1. single-layer SnS sheet with the SnS-type lattice, at +4% strain along the zigzag axis with the other axis held, uniform polarization reversal at fixed lattice, at the transition state: r2SCAN+rVV10 (remark: not checked against measurements) shortest Sn-S distance (Sn with 5 neighbors) 2.54 Å, longest Sn-S distance (Sn with 5 neighbors) 3.32 Å
2. gaseous Sn(SH)4⁺, doublet, cation of: tetrakis(sulfanyl)tin: ωB97X-D3(BJ) shortest Sn-S distance (center to ligand) 2.325 Å, longest Sn-S distance (center to ligand) 2.436 Å, smallest S-Sn-S angle 72 degrees, largest S-Sn-S angle 124 degrees